{"compound": "Cu3MoO6", "space_group": "P-1", "method": "r2SCAN", "volumetric mass density [g/cc]": 5.44, "signed distance to the hull of all other phases (positive above) [meV atom⁻¹]": 30, "cohesion energy [eV/atom]": 4.70, "density of states at the Fermi energy [per eV per atom]": 0.00}
{"compound": "Sr₂AlSbO₆", "space_group": "R-3", "method": "r2SCAN", "volumetric mass density [g/cc]": 5.94, "cohesion energy [eV/atom]": 5.46}